Computed values

[r2SCAN+rVV10 with dielectric-dependent hybrid r2SCAN band edges] InP(100) (F-43m)/CdS(100) (F-43m) heterojunction, fit 2: valence offset (film less substrate) = 0.85 eV; vs experiment: the interface of InP with CdS: valence band offset = 0.77 eV (in size, (100) face, crystalline CdS on InP(100), photoemission)
[r2SCAN with HSE06 band edges] MoPt deposited on amorphous HfO2 (remark: a learned potential made the glass; doubtful): hole barrier = 3.621 eV